{"formula": "amorphous InGaZnO4 (cooled at 3 K/ps)", "case": "O atom (bonded to 1 In and 3 Zn; 3.76 Å from the defect) at interstitial H (charge -1; as a hydroxyl; nearest metals Ga at 2.4 Å, In at 2.5 Å, Zn at 2.6 Å, In at 2.6 Å and Ga at 3.5 Å)", "xc": "LAK on r2SCAN geometries", "remark": "such values missed their lab check; a learned potential made the glass; metals trap two of the electrons, and in HSE06 such forms are almost never as stable as charge +1; includes a lasting rearrangement of the glass; the sign means little, as η is near 1", "quadrupole coupling C_Q of ¹⁷O [MHz]": -1.21}